Task: estimate the r²SCAN result for an orthorhombic Ho2ScTaO7(011) slab (Imma, no. 74) (alternative termination) (remark: may be polar).
Answer: specific surface energy 1.29 J m-2

Task: estimate the r²SCAN result for monoclinic PbTeO3 (Cc, no. 9).
Answer: ΔEf -1.20 eV/atom

Task: estimate the r²SCAN result for orthorhombic NiPtZn2 (Pmmm, no. 47).
Answer: ΔEf -0.43 eV/atom

Q: What does r2SCAN, for the best-conducting or the mean polarisation give for hexagonal CaPdIn (P-62m, no. 189)?
A: The lowest plasmon resonance energy (max-conductivity or avg. polarization) is 10.95 eV.

Q: What does r²SCAN give for orthorhombic ordered Mg0.4Zn0.6Pt (Cmmm, no. 65)?
A: The calculated density is 13.89 g/cm^3, the energy relative to competing phases is -6 meV atom⁻¹, the atomization energy per atom is 4.38 eV/atom and the density of states at the Fermi level is 0.24 per eV per atom.

Q: What does r2SCAN+rVV10 give for Rb3PbF7 (Cm)?
A: The V/N is 19.3 Å3/atom.

Q: What does PBEsol with the coupling to phonons give for cubic LiPtAl2 (Fm-3m, no. 225)?
A: The electronic heat capacity coefficient γel is 2.97 mJ/(mol K²).

Task: estimate the r2SCAN+rVV10 result for CsCrF6 (R-3).
Answer: calculated density 3.91 g/cm^3, energy relative to competing phases -67 meV atom⁻¹ and atomization energy per atom 3.98 eV/atom

Task: estimate the PBEsol with the coupling to phonons result for cubic PtSbTe (P2_13, no. 198).
Answer: electronic heat capacity coefficient γel 4.60 mJ/(mol K²)

Q: What does r2SCAN with independent particles and HSE06's gap give for rhombohedral Ba2CuO2F (R-3m, no. 166)?
A: The electronic contribution to the relative permittivity at the independent-particle level is 3.31, the νd is 20.8, the variation of the optical absorption onset with polarisation is 0.09 eV and the abs. coeff. (589 nm) is 0.00 per μm.

Task: estimate the r2SCAN+rVV10 result for GaS (C2/m) (gap: HSE06, wavelength: 589, thickness: 500).
Answer: computed Kane energy at the minimum direct band gap 2.83 eV

Q: What does HSE06 give for orthorhombic MgSeO4 (Cmmm, no. 65)?
A: The computed direct gap Eg^dir is 1.84 eV.

Task: estimate the HSE06 result for Be2B2O5 (I-42m).
Answer: computed band gap 8.01 eV

Q: What does r2SCAN+D4 give for tetragonal ThNI (P4/nmm, no. 129)?
A: The static εr is 16.8.

Task: estimate the r²SCAN result for KAuS (Pmma).
Answer: calculated density 5.32 g/cm^3, energy relative to competing phases 41 meV atom⁻¹ and atomization energy per atom 3.25 eV/atom

Q: What does PBE give for cubic CaPdBi (F-43m, no. 216)?
A: The calculated density is 7.46 g/cm^3, the energy relative to competing phases is 37 meV atom⁻¹, the atomization energy per atom is 3.43 eV/atom and the density of states at the Fermi level is 0.77 per eV per atom.

Q: What does HSE06, on the structure from r2SCAN+rVV10 give for monoclinic CsZnAuCl4 (C2, no. 5)?
A: The ε∞ (HSE06) is 2.75.

Q: What does r²SCAN give for orthorhombic Si2PH (Pnma, no. 62)?
A: The minimum directional electron effective mass is 0.37 m_0, the largest principal value of the conduction-band effective mass tensor is 5.30 m_0, the conduction-band density of states effective mass is 1.78 m_0, the vertical energy gap from the conduction band edge to the next band up is 0.10 eV, the minimum energy separation to the next conduction band for states near the CBM is 0.00 eV and the effective hole mass mh* along the direction of smallest mass is 0.84 m_0.

Q: What does r²SCAN give for trigonal Li2ZnGe3 (P3m1, no. 156)?
A: The ΔEf is -0.22 eV/atom.

Task: estimate the HSE06 result for trigonal RbInP2S6 (P312, no. 149).
Answer: V/N 28.6 Å3/atom

Task: estimate the r2SCAN+rVV10 with independent particles and HSE06's gap result for trigonal HgInGaSe2 (P3m1, no. 156).
Answer: electronic contribution to the relative permittivity at the independent-particle level 7.77, variation of the optical absorption onset with polarisation 0.92 eV, theoretical maximum solar cell efficiency for a film 500 nm thick 25.9 % and abs. coeff. (589 nm) 1.98 per μm

Q: What does PBEsol give for rhombohedral PbCdS2 (R-3m, no. 166)?
A: The static εr is 60.7.

Q: What does r2SCAN+rVV10, averaged at 300 K give for tetragonal Bi3O2SCl3 (P4mm, no. 99)?
A: The average hole effective mass is 0.20 m_0.

Task: estimate the DD-RSH-CAM with spin-orbit coupling result for Rb2Ga2As2O7 (P-3m1).
Answer: offset of the lowest direct gap above the band gap calculated with DD-RSH-CAM 0.07 eV